formula	space group	case	functional	remark	density of states within about 0.2 eV of the Fermi level [states/eV per atom]
LaPtPdIn	P-6m2	(11-20) facet, d_slab = 9.2 Å	r2SCAN	-	0.597
SrZn2	-	(10-11) film, about 14 Å thick	HISS	-	0.709
Mg3PtPd2Ga3	P-62m	-	PBEsol	doubtful	0.297
ScAu5	C2/m	(010) facet, d_slab = 6.1 Å	PBEsol	-	0.473